Task: estimate the HSE06+D3(BJ) result for ZrTiTe6 (P-1).
Answer: computed bandgap 0.00 eV

Task: estimate the LAK result for a neutral molybdenum-on-zirconium antisite in Zr2MoRh (Fm-3m, #225) (cell size N_atoms = 32) (remark: doubtful).
Answer: electronic density of states near the Fermi level (within about 0.4 eV) 0.601 states/eV per atom

Q: What does HSE give for a neutral Zn vacancy (site 5 of 5) in CdZn5Te6 (P3m1) (36-atom cell) (remark: doubtful: the run may have ended in a false, metastable or unconverged electronic or spin state)?
A: The computed largest energy gap near the Fermi level is 1.586 eV.

Task: estimate the MACE-MPA-0 (machine-learned potential) result for a neutral tin-on-germanium antisite in Sn2Ge3SiN8 (R3m, #160) (28-atom supercell, referenced to the pure elements).
Answer: defect formation energy 0.59 eV

Q: What does LDA give for Ru3CoAl4 (P4/mmm, #123)?
A: The electronic density of states near the Fermi level (within about 0.4 eV) is 0.705 states/eV per atom.

Q: What does MACE-MPA-0 (machine-learned potential) give for Cs2O8IBr (I-4m2, #119)?
A: The bulk modulus is 14 GPa.

Q: What does r2SCAN+D3(BJ) give for In5Al3P8 (Cm, #8)?
A: The computed largest energy gap near the Fermi level is 1.704 eV and the computed highest occupied to lowest unoccupied eigenvalue gap is 1.704 eV.

Task: estimate the MACE-MPA-0 (machine-learned potential) result for the (110) surface of AgCu9 (Pmmm) (8.3 Å film).
Answer: surface formation energy 1.10 J/m²

Task: estimate the r²SCAN result for a neutral silicon-site vacancy in YOs2Si2 (I4/mmm, #139) (cell size N_atoms = 25).
Answer: mean radial displacement of the defect's first coordination shell (positive outward) -0.185 Å and maximum displacement of a host atom from its unrelaxed position 0.256 Å

Task: estimate the GGA-PBEsol result for Au substituting for Pt (9-fold site) in BaPt3As (C2/c) (1 in 18).
Answer: electronic density of states near the Fermi level (within about 0.4 eV) 0.469 states/eV per atom

Task: estimate the rev-vdW-DF2 result for a neutral indium-on-aluminum antisite in ScIn2AlO6 (R3, #146) (cell size N_atoms = 40).
Answer: computed largest energy gap near the Fermi level 2.775 eV and computed highest occupied to lowest unoccupied eigenvalue gap 2.775 eV

Q: What does r2SCAN+rVV10 give for ScNi3PtAu (R3m, #160)?
A: The electronic density of states near the Fermi level (within about 0.4 eV) is 0.867 states/eV per atom.